First-principles data

[r2SCAN+rVV10] wurtzite (B4) ZnO with a bare (10-10) surface, surface Zn atom (bonded to 3 O, and to O of the adsorbate; 0.1 Å above the adsorbate-free surface's top heavy atom) beside the adsorbed product of the step MeOH → OMe* + H* (MeOH dissociates at a bond to H), coverage 0.75 per nm² (remark: the product may have lower forms): length of the shortest zinc–oxygen bond = 1.91 angstrom, max. Zn-O bond distance = 2.03 angstrom, distance from surface Zn to the bonded O atom of the adsorbate = 2.04 angstrom
[r2SCAN+rVV10//rev-vdW-DF2] cyclo[CH(O)CH2CH2CHCHCH2CH2CH]_ads → cyclo[CCH(O)CH2CH2CHCHCH2CH2]_ads + H_ads at the rhodium (100) surface (remark: not checked against measurements): reaction energy for separately adsorbed reactants and products = -0.72 eV
[ωB97X-D3(BJ)] reactant complex of the gas-phase protolysis MoO2(acac)2 + H2O2 → MoO2(acac)(OOH) + Hacac, singlet; Hacac: acetylacetone (enol), acac: acetylacetonate: length of the Mo–O bond that is cleaved in the reaction = 1.99 angstrom, MBO of the Mo–O bond that breaks in the reaction = 0.96, length of the H–O bond that is cleaved in the reaction = 0.98 angstrom, MBO of the H–O bond that breaks in the reaction = 0.94, d(Mo–O) for the bond formed by the reaction = 3.93 angstrom, Mayer bond order of the Mo–O bond formed in the reaction = 0.00
[r2SCAN+rVV10//rev-vdW-DF2] adsorbed Al(CH3)Cl on Al/Ru-terminated RuAl(110) (remark: the same calculation in rev-vdW-DF2 missed its lab check; the slab's lower magnetic state isn't used): ΔEf [Al(s), CH4(g), HCl(g), H2(g) reference] = -2.44 eV
[PBEsol (partly with r2SCAN force constants) + T-matrix] wurtzite aluminium nitride in #186, Ni_i, neutral (remark: not checked against measurements): lowest resonant phonon-scattering frequency, sharp or broad, from the scattering phase shifts = 4.6 THz
[DFT (r2SCAN)] t-phase HfO2 (P42/nmc) with 18.8% Pr (cation-site basis) and 4.69% compensating O vacancies (O-site basis), stress-free, one quasi-random Hf26Pr6O61 cell (remark: not checked against measurements; the tetragonal cell is distorted, and is tetragonal only on average; nearer to cubic than to tetragonal): shortest cell edge in the pseudocubic setting = 5.168 angstrom, middle pseudocubic lattice parameter = 5.179 angstrom, longest pseudocubic lattice parameter = 5.204 angstrom
[binary-encounter-Bethe (BEB) theory on G0W0 levels//ωB97X-D3(BJ)] gaseous BCl2(PH3), name: dichloro(phosphine)boron (remark: not checked against measurements): incident electron energy at maximum ionization cross section = 64 eV
[rev-vdW-DF2] a 5-layer stack of BN in Ab Bc Cb Bc Cb stacking, sites lettered from the bottom, anions in capitals (remark: not checked against measurements; this method probably binds layers somewhat too strongly): interlayer adhesion energy per interface = 21.20 meV/Å²
[r2SCAN+rVV10] single Sc atom on freestanding monolayer 1H-WS2 with an O_S substitutional defect in the upper face, where it lands from below: Bader charge of Sc = 1.06 e, Hirshfeld moment on Sc = 1.52 μ_B, total spin moment M_tot = 3 μ_B, shortest Sc–S interatomic distance = 2.53 angstrom, shortest Sc–W interatomic distance = 3.32 angstrom
[DFT (r2SCAN)] N vacancy decorated with 2 F atoms in the interfacial region of SiO2 on the polar faces of GaN, 1.3 Å into the GaN from interface 1, the Ga face, (0001), of GaN against SiO2 (remark: one site in one model; the defect moves or rebonds away from this site; includes a wider rearrangement of the stack; not checked against measurements): binding energy (positive if bound) relative to 2 separate atoms of interstitial F 4.9 Å into the GaN (Fermi level at the CBM of GaN) = 5.46 eV
[TASK on r2SCAN geometries] S-doped cubic BN (F-43m) with 6.25% of the N sites substituted (5.3×10²¹ cm⁻³), periodic array of neutral dopants, at the undoped r2SCAN lattice, no spin-orbit coupling (remark: not checked against measurements): Fermi velocity relative to that of the undoped band, corrected for supercell zone folding = 0.94, Fermi-surface spectral weight of the unfolded band = 91 %, S character of the band at the Fermi surface = 14 %, band weight on replaced host atom (undoped, at FS) = 2.1 %
[r2SCAN+rVV10] HfCp(NMe2)3 adsorbed on bare θ-TaN(0001), ending in Ta, coverage 1.12 per nm², intact (remark: partly dissociated, with a bond stretched by over 18%; the surface is metastable, as it has a lower form): largest-magnitude change in Hf-N bond length on adsorption (signed) = 0.071 angstrom
[r2SCAN on HSE06 geometries] alpha-aluminium oxide in #167, C_O–Cl_O, charge 0, spin 1/2, about C1 symmetry, nucleus: C with 4 Al at 1.90 to 1.97 Å, part of the defect and with the most spin: spin density integrated over the atom's Voronoi cell = 0.737 electrons
[BEEF-vdW on rev-vdW-DF2 geometries] clean Al(111), ordered monolayer of the phosphonic acid C7H9O3P (R-PO(OH)2 → RPO3H* + ½ H2, R = benzyl), 4.84 molecules per nm², 2 per cell (remark: not checked against measurements; a thicker slab binds a little more weakly): monolayer formation energy per molecule from the uncoated substrate and the vapor (negative values favorable) = -2.08 eV
[DFT (r2SCAN)] hexagonal dipalladium silicide in #189, migration of the Ni interstitial: Bader charge on Ni at the saddle point = -0.11 e, magnetic moment of Ni at the transition state = 0 μ_B, transition-state relaxation volume = 22.8 Å3, closest Ni-Si contact in the saddle-point configuration = 2.25 angstrom, closest Ni-Pd contact in the saddle-point configuration = 2.54 angstrom
[r2SCAN with semicore states] amorphous In-Zn oxide (In:Zn = 1:3), Zn atom (bonded to 4 O at 1.94 to 2.19 Å), defect-free, quenched sample 5 (remark: such values missed their lab check; a learned potential made the glass): ⁶⁷Zn quadrupole coupling constant (C_Q) = 37.3 MHz
[DFT (PBEsol)] wurtzite AlN with Mg on 8.33% of the cation sites and Hf on 8.33% of the cation sites, (0001) film at +2% biaxial strain, one quasi-random Al40Mg4Hf4N48 cell, lowest unconstrained path found for polarization reversal in 48 formula units (remark: not checked against measurements): polarisation switching barrier = 68.0 meV per formula unit
[rev-vdW-DF2] clean Ru(0001), band of the C-H stretch of CH3 bonded to Ru and Si (the higher in wavenumber of 2 such; 2 modes per cell) at the reacting site after the step SiHMe3 → SiMe3* + H*, 1.0 nm² cell (remark: not checked against measurements; the product may have lower forms): IR intensity per cell from the dynamic dipole normal to the surface = 6.4 km/mol
[optB86b-vdW on r2SCAN geometries] cubic molybdenum in #229, Os diffusing by the vacancy mechanism, on Mo's site, paired with a vacancy of Mo (remark: the same calculation in r2SCAN missed its lab check on differences between solutes): activation energy of diffusion with equilibrium vacancies = 3.70 eV, activation energy for diffusion with a frozen-in vacancy concentration = 0.80 eV
[G0W0@ωB97X-D3(BJ)//ωB97X-D3(BJ)] gaseous Si(OtBu)3, name: tris(tert-butoxo)silicon (remark: not checked against measurements): electron binding energy of occupied level 13, numbered downward from the highest with degenerate levels taken together = 14.2 eV, electron binding energy of occupied level 14, numbered downward from the highest with degenerate levels taken together = 14.6 eV, electron binding energy of occupied level 15, numbered downward from the highest with degenerate levels taken together = 15.4 eV, electron binding energy of occupied level 16, numbered downward from the highest with degenerate levels taken together = 15.5 eV, electron binding energy of occupied level 17, numbered downward from the highest with degenerate levels taken together = 16.1 eV, electron binding energy of occupied level 18, numbered downward from the highest with degenerate levels taken together = 16.6 eV
[DFT (r2SCAN)] hexagonal rhenium in #194, Sb_Re (remark: not checked against measurements): Sb defect formation energy (reference: elemental bulk Sb) = 1.44 eV
[ωB97M-V//ωB97X-D3(BJ)] gaseous Pd(OH)(Me-amd)⁻, anion of: (N,N'-dimethylacetamidinato)(hydroxo)palladium: spin multiplicity of the ground state = 2
[LAK ΔSCF on r2SCAN geometries] amorphous Al2O3 between W(110) electrodes with 6.2 more O per nm², O atom (bonded to 2 Al at 1.77 to 1.87 Å and 1 W at 2.53 Å; bonded to the added W; 4.6 Å into the amorphous Al2O3 from the electrode's outer plane) at W on Al's site (2.4 Å into the amorphous Al2O3 from the electrode's outer plane) in a stack (remark: atoms' shifts narrowly missed their lab check; one small model of the interface; the stack has a lower, rebuilt form; includes a wider rearrangement of the stack): O 1s chemical shift relative to the same atom in the absence of the defect = -2.21 eV
[r2SCAN+rVV10] hydroxylated hexagonal La2O3(0001), with 10.0 OH per nm², reaction O-H* + O-AlMe2* → (O)2AlMe* + CH4 (later ligand exchange; following O-H* + AlMe3 → O-AlMe2* + CH4; the grafted Al is bonded to one O and one OH of the surface), 1.20 nm² cell (remark: not checked against measurements): energy change of reaction to the separated products at the most favorable site identified = -0.42 eV